{"compound": "cubic protactinium dioxide", "space_group": "Fm-3m", "method": "isotropic Eliashberg theory in PBEsol", "isotropic Eliashberg Tc [K]": 0.2}
{"compound": "cubic ordered LiMg0.5Zn0.5", "space_group": "F-43m", "method": "r2SCAN", "magnetic moment per atom [μB/atom]": 0.0}
{"compound": "hexagonal cesium zinc tin arsenide (CsZn4SnAs2)", "space_group": "P-6m2", "method": "r2SCAN", "magnetic moment per atom [μB/atom]": 0.0}
{"compound": "tetragonal K2GeBr6", "space_group": "I4/m", "method": "r2SCAN+rVV10", "mean refractive index change per unit pressure [10⁻³ per GPa]": 64.14, "largest stress-optical coefficient [per TPa]": 81.4, "maximum M2 (longitudinal acoustic mode) [10⁻¹⁵ s³/kg]": 272.14, "maximum Brillouin figure of merit n⁷p²/(ρv) [10⁻⁹ m² s/kg]": 1836.7}
{"compound": "Ba2Pt", "space_group": "R-3m", "method": "phonons alone in r2SCAN, at 300 K", "electron MFP at 300 K from r²SCAN [nm]": 18.5}
{"compound": "cubic nickel aluminum germanide (Ni2AlGe)", "space_group": "Fm-3m", "method": "r2SCAN, from the optical spectrum", "Drude plasma energy ħω_p [eV]": 6.44}
{"compound": "orthorhombic barium hafnium tungsten oxide (Ba2HfWO7)", "space_group": "Ama2", "method": "r2SCAN+rVV10", "ρ [g cm⁻³]": 7.83, "E_compound − E_competing phases [meV/atom]": 26, "E_coh [eV atom⁻¹]": 6.84}
{"compound": "tetragonal holmium oxytelluride", "space_group": "I4/mmm", "method": "r2SCAN", "remark": "4f levels left out", "calculated energy gap [eV]": 1.4}